With RPBE ΔSCF on r2SCAN+rVV10 geometries, we obtain for a surface Rh atom (bonded to 9 Rh, and to Cl of the adsorbate; level with the adsorbate-free surface's top heavy atom; one of 5 alike) beside the adsorbed product of the step MoOCl4 → MoOCl3* + Cl* on bare Rh(111) (coverage 1.01 per nm²) (remark: its lab check passed, but had no case like this; the product may have lower forms) a core-level Rh 3d5/2 binding energy (from the Fermi level, calibrated to one measured line) of 306.88 eV and a core-level Rh 3d5/2 binding-energy shift (relative to the substrate's own line) of -0.34 eV.